DFT results

| crystal | symmetry | case | functional | remark | result |
|---|---|---|---|---|---|
| TeSe2 | Pa-3 | - | PBEsol+D3+SOC | - | density of states within about 0.4 eV of the Fermi level 0.411 states/eV per atom |
| Cu3In2Ge | Amm2 | - | PET-OMAD-S (machine-learned potential) | - | lowest optical phonon at the zone centre (negative if imaginary) -50.19 cm⁻¹ |
| Hf6VSb2 | P-62m | at 3 GPa | BEEF-vdW | - | density of states within about 0.2 eV of the Fermi level 0.778 states/eV per atom |
| Li2Si3O7 | Pbcm | uniaxial strain ∥ [100]: +1.6% | r2SCAN+rVV10 | doubtful | hole mass (harmonic mean over directions) 4.387 m_e |